Simulation summary

crystal	symmetry	system	method	theoretical E$_g$ [eV]
TaMo$_3$S$_8$	Imm2	-1.5% equibiaxial strain in (010)	LDA	0.0